Computed values

## Si vacancy with added 3 H near the interface of HfO2/SiO2 on Si(001), 3.0 Å beneath the top (001) surface of Si in contact with SiO2, interface 1
HSE06 results
remark: one site in one model; not checked against measurements
energy released on binding 3 free H atoms, EF = E_CBM of Si: 8.79 eV

## Si vacancy decorated with 3 H atoms near the interface of Si3N4 on Si(001), in the silicon, 1.2 Å away from interface 1
HISS results
remark: one site in one model; includes a wider rearrangement of the stack; its rebonding leaves an atom further out short of a bond; a nearby site is lower; a lower state of another sort isn't counted; its depth differs with its charge; not checked against measurements
binding energy vs. 3 free H atoms (bound if > 0), Fermi energy at the valence-band maximum of Si: 8.96 eV

## Si vacancy with added 3 H near the interface of SiO2 on 4H-SiC(11-20), 2.3 Å from interface 1, 4H-SiC side
r²SCAN results
remark: one site in one model; the defect moves or rebonds away from this site; a broken-symmetry spin state; not checked against measurements
total binding energy with respect to 3 isolated H atoms (positive = stable), with the charge state held at 0: 11.28 eV

## Si vacancy decorated with 3 H atoms near the interface of Si2N2O on Si(001), in the silicon, 3.5 Å away from interface 1
r²SCAN results
remark: one site in one model; a nearby site is lower; a lower state of another sort isn't counted; a broken-symmetry spin state; includes a wider rearrangement of the stack; not checked against measurements
energy released on binding 3 free H atoms, EF = E_CBM of Si: 9.93 eV